With r²SCAN+rVV10, we obtain for Cl2TaTe2 [C2/m] a formation energy per atom of -0.85 eV atom⁻¹.
Calculations on ScPd7As2 [I4/mmm] with r2SCAN meta-GGA yield a formation energy per atom of -0.60 eV atom⁻¹.
With r2SCAN meta-GGA, we obtain for Cd2O8PaPu [Cmmm] a max. atomic-sphere spin moment ms of 1.11 μ_B.
With r²SCAN + SOC, we obtain for C22H32N6O6 [P-1] a VB spin splitting of 0.00 meV, a spin-splitting coefficient αVB of 0.00 eV Å, a spin-orbit-induced spin splitting in the conduction band of 0.00 meV and a k-linear conduction-band spin-splitting coefficient of 0.00 eV Å.
Calculations on AsCu2S4 [I-42m] with r2SCAN meta-GGA yield a L* of 51, an a* (CIELAB colour) of 14, a b* value of -6 and a C*ab of 15.
Calculations on B2Na2O5Zn [C2/c] with HSE06 hybrid DFT yield a calculated band gap of 5.34 eV.
With r²SCAN + SOC, we obtain for CoMn2N2 [I4/mmm] a magnetic anisotropy constant K of 1.00 MJ/m³ and a magnetocrystalline energy of 0.10 meV per magnetic atom.
With r²SCAN+rVV10, we obtain for C11H14Cl2O [P21] an energy above the hull (EAH) of 183 meV/atom, an E_coh of 4.54 eV atom⁻¹ and a density ρ of 1.46 g/cm³.